Computed values

TaBiInSbO$_{8}$ [Cm]; DFT (PBEsol) (remark: doubtful: the cell and its end members may not have kept one structure); energy relative to the composition-weighted average of Bi$_{2}$TaSbO$_{8}$ and In$_{2}$TaSbO$_{8}$ in their Cm forms 20.75 meV per atom